| Compound | System | Method | Remark | Ru 3d5/2 CLS in the initial-state approximation, relative to Ru bonded to 4 O in an isolated RuO4 molecule [eV] |
|---|---|---|---|---|
| Si(110), with one H on each top Si atom | Ru atom (bonded to 4 O) of intact adsorbed RuO4, coverage 0.80 per nm² | r2SCAN ΔSCF on r2SCAN+rVV10 geometries | not checked against measurements; at best metastable, as a reacted form is lower; a bond of the surface opens; less sure for a transition metal in a compound | -3.11 |